DFT results

| Crystal | Symmetry | System | Functional | Remark | Energy relative to the P2 order [meV/atom] |
|---|---|---|---|---|---|
| HfGe3O8 | P-1, triclinic | P-1-type order, 46% pairs of dissimilar atoms | PBEsol0 | doubtful: it includes the strain energy of another functional's geometry | -0.768 |